Computed values

Cl2 on amorphous HfO2 with 6.7 OH/nm², molecular adsorption, coverage 0.84 nm⁻²
functional: r²SCAN+rVV10
remark: one small patch, and a learned potential made the glass
shortest adsorbate–surface Cl–Hf distance: 3.31 Å
O-H(surf)···Cl hydrogen bond length (shortest, H···Cl): 2.52 Å
largest change in Cl–Cl bond distance upon adsorption: 0.117 Å